Simulation summary

crystal  space group  functional  remark  formation energy per atom [eV/atom]
Ca2MgAl6C6  P-31m, #162  PBEsol  -  -0.19
V3AlC2  P6_3/mmc, #194  PET-MAD-S 1.6 (machine-learned potential)  -  -0.64
KNaCd2Bi2  P4mm  PET-MAD-S 1.6 (machine-learned potential)  -  -0.37
TaNbCu3Ru3  P4mm, #99  HSE06  -  -0.08
Ti5AlC2  P-6m2  r²SCAN  -  -0.69
ZrTi2Co6Ge3  Immm, #71  PET-OMat-S (machine-learned potential)  -  -0.47
TaZn7  Fm-3m, #225  PET-OMat-S (machine-learned potential)  -  0.01
In4GaP4Bi  Imm2  r²SCAN+SOC  -  -0.26
CsScBiH  P3m1, #156  PBEsol  -  -0.38
SrMg4S2O3  Cm, #8  PBEsol  -  -2.11
Cu4InAu3Sn4  I-42m, #121  SevenNet-0 (machine-learned potential)  -  -0.03
LaYTa2O8  P2, #3  SevenNet-0+D3(BJ) (machine-learned potential)  -  -3.34
MgLaMn2Al  I-4m2, #119  PBEsol  -  0.17
GeSiC3  R-3m, #166  optB88-vdW  doubtful: it includes the strain energy of another functional's geometry  0.45
OsIn3  P4_2/mnm, #136  r²SCAN  -  -0.07
BeCdGe2As4  I-42m  PBEsol  -  -0.07